[G0W0 from PBEsol] CaSr₂SbO₆ in P2₁/c, start: PBEsol: quasiparticle renormalization factor Z at E_F from G₀W₀ on top of PBEsol = 0.408, band narrowing at E_F from PBEsol to G0W0 = 0.00 %, G0W0 occupied bandwidth (PBEsol starting point) = 3.26 eV
[G0W0 from PBEsol] Nb₄KO₅F in P4/mmm, start: PBEsol: quasiparticle renormalization factor Z at E_F from G₀W₀ on top of PBEsol = 0.64, band narrowing at E_F from PBEsol to G0W0 = -8 %, G0W0 occupied bandwidth (PBEsol starting point) = 8.83 eV
[G0W0 from PBEsol] Na₂N₂F in R3̄m, start: PBEsol: quasiparticle renormalization factor Z at E_F from G₀W₀ on top of PBEsol = 0.474, band narrowing at E_F from PBEsol to G0W0 = 10 %, G0W0 occupied bandwidth (PBEsol starting point) = 0.53 eV
[G0W0 from PBEsol] KBaBi2O6 in I-42m, start: PBEsol: quasiparticle renormalization factor Z at E_F from G₀W₀ on top of PBEsol = 0.66, band narrowing at E_F from PBEsol to G0W0 = -32 %, G0W0 occupied bandwidth (PBEsol starting point) = 13.94 eV
[G0W0 from PBEsol] Hf₄KSe₈ in R3̄m, start: PBEsol: quasiparticle renormalization factor Z at E_F from G₀W₀ on top of PBEsol = 0.623, band narrowing at E_F from PBEsol to G0W0 = -18 %, G0W0 occupied bandwidth (PBEsol starting point) = 0.32 eV
[G0W0 from PBEsol] InNb2S4 in Imm2, start: PBEsol: quasiparticle renormalization factor Z at E_F from G₀W₀ on top of PBEsol = 0.646, band narrowing at E_F from PBEsol to G0W0 = -16 %, G0W0 occupied bandwidth (PBEsol starting point) = 7.13 eV